MACE-MPA-0 (machine-learned potential) predicts that WPd3Cu2 [P4/mmm] has a shear modulus (Hill average) of 70.61 GPa, a Young's modulus (Hill average) of 185.6 GPa, an elastic constant C11 of 284.2 GPa, an elastic constant C12 of 109.8 GPa, an elastic constant C13 of 141.1 GPa and an elastic constant C33 of 176.7 GPa.

HSE06+D3(BJ) gives a Be substitutional on Se (Be_Se) (site 3 of 3) in HfSe3 [P21/m, no. 11] (1 in 24) (remark: doubtful: it includes the strain energy of another functional's geometry) a substitution energy of 2.17 eV.

HISS predicts that the (101) facet of Zn2Rh2Y [P4/mbm, no. 127] (11.2 Å film) has a density of states within about 0.2 eV of the Fermi level of 0.285 states/eV per atom.

PBEsol+DMFT predicts that the (11-20) facet of NiPdF6 [R-3, no. 148] (7.4 Å film) has a computed band gap of 2.41 eV.

HSE06 hybrid DFT predicts that a neutral Al vacancy defect (Vac_Al) in AlB4P3As2 [R3m, no. 160] (70-atom cell) has a computed widest gap near the Fermi level of 0.303 eV and a computed gap between filled and empty levels of 0.000 eV.

DFT (PBEsol) gives Pt substituting for Cu in ScAgCuIn [F-43m] (1 in 8) a density of states within about 0.4 eV of the Fermi level of 0.407 states/eV per atom.

HSE06 hybrid DFT predicts that a neutral B interstitial in NiSb2 [Pa-3] (24-atom cell, Ni-rich) (remark: doubtful: it includes the strain energy of another functional's geometry) has a defect formation energy of 1.86 eV.

SevenNet-l3i5 (machine-learned potential) predicts that a Sn substitutional on In (Sn_In) in ordered PdIn0.5Ga0.5 [P63/mmc, no. 194] (1 in 8) has a substitution energy of 0.07 eV.

r2SCAN meta-GGA predicts that neutral O at an interstitial site (O_i) in ZnPdCoSc [F-43m, no. 216] (32-atom cell) has a density of states within about 0.4 eV of the Fermi level of 0.439 states/eV per atom.

PET-OMAD-S (machine-learned potential) gives a neutral Ag-on-Cu antisite in AgCuIn4 [Cccm] (36-atom cell, from the pure elements) a defect formation energy of -0.11 eV.

mTASK predicts that a Pb substitutional on Ge (Pb_Ge) (site 2 of 2) in AuSr2Ge3 [Fmmm, no. 69] (1 in 12) has a density of states within about 0.4 eV of the Fermi level of 0.169 states/eV per atom.

DFT (PBEsol) gives Zn3Se2Te [Cc, no. 9] a lowest optical phonon at the zone centre (negative if imaginary) of 47.97 cm⁻¹.